ScSi2TaO8 (I-4m2) (-2% uniaxial strain along [001]) was studied in PBE, where its hole effective mass (harmonic mean over directions) equals 2.231 m₀, its strain energy per atom equals 5.135 meV/atom and its uniaxial stress (+ tensile, − compressive) equals -7.843 GPa.

Within PET-OMat-S (machine-learned potential), RuCuAl (F-43m) is found to have an enthalpy of formation of 0.22 eV atom⁻¹.

ordered MgSe0.8Te0.2 (I-4m2) was studied in LDA, where its compression modulus equals 50 GPa.

Within PBEsol, NbSiC2 (P63mc) is found to have a compression modulus of 201 GPa.

Within PBEsol, RuNiGe4 (R-3m) is found to have a volumetric mass density of 7.827 g cm⁻³, an average nearest-neighbor distance ⟨dNN⟩ of 2.468 Å, a unit cell dimension a of 4.054 Å, a c lattice constant of 20.14 Å and an average of the 10 shortest interatomic distances from the Ge site of 2.726 Å.

Within PBE, Sc2AlN3 (C2/m) is found to have an atomic volume of 10.6 Å3/atom.

Within r2SCAN, a freestanding sheet of WSeTe (remark: doubtful) is found to have an electron affinity of 4.08 eV.

PF5 (P63/mmc) (+4.5% shear strain between [1-100] and [0001]) was studied in PBEsol+D3(BJ), where its strain energy per atom equals 0.304 meV/atom and its τ_shear equals 0.165 GPa.

Within HSE06@PBE, ordered Mg2Ge0.5Si0.5O4 (P3m1) (-1.5% biaxial strain in the (0001) plane) is found to have a calculated smallest direct gap of 5.698 eV.

Within PBE+D3(BJ), Ti3ReS8 (P-6m2) is found to have an atomic volume of 17.9 Å3/atom.

Zr2SeTe3 (P3m1) was studied in PBE (remark: doubtful: it includes the strain energy of another functional's geometry), where its enthalpy of formation equals -1.00 eV atom⁻¹.

Zr3WMo2N6 (P3m1) (at 5 GPa) was studied in r2SCAN, where its volumetric strain equals -1.665 %.